First-principles data

According to r2SCAN+rVV10, La₆FeTe₈ in #82 has a formation enthalpy of -1.66 eV/atom. According to DFT-r2SCAN, Fe3Pt in P4/mmm has a formation enthalpy of -0.17 eV/atom. According to DFT-r2SCAN, BaCuGa in #12 has a formation enthalpy of -0.32 eV/atom. According to r2SCAN+rVV10, CsInSb in #12 has a formation enthalpy of -0.51 eV/atom. At the DFT-r2SCAN level, AgPdO₂ in #47 shows a formation enthalpy of -0.40 eV/atom. According to r2SCAN+rVV10, Li3Zn4GaAl2Si10S10 in C2/m has a formation enthalpy of -0.78 eV/atom. According to r2SCAN+rVV10, Pb₂InTe₂I in #63 has a formation enthalpy of -0.46 eV/atom. At the r2SCAN+rVV10 level, Ba₃Pb₂O₃ in #139 shows a formation enthalpy of -2.01 eV/atom. At the DFT-r2SCAN level, CoGa₂S₄ in #82 shows a formation enthalpy of -0.74 eV/atom. At the r2SCAN+rVV10 level, Cs₄Ta₂Ni₃Zn₂As₇ in #6 shows a formation enthalpy of -0.53 eV/atom. According to DFT-r2SCAN, NaSc5Ir4Au2 in P4/mmm has a formation enthalpy of -0.95 eV/atom. At the DFT-r2SCAN level, ThFeB₄ in #55 shows a formation enthalpy of -0.49 eV/atom. According to DFT-r2SCAN, TiSnB₂O₃N₂ in #149 has a formation enthalpy of -2.02 eV/atom. According to DFT-r2SCAN, Ta₃NbMn₄Co₈Sb₈ in #5 has a formation enthalpy of -0.27 eV/atom. At the DFT-r2SCAN level, Sr₃CrO₅ in #130 shows a formation enthalpy of -2.83 eV/atom. At the r2SCAN+rVV10 level, BeGaAsTe in #160 shows a formation enthalpy of -0.44 eV/atom.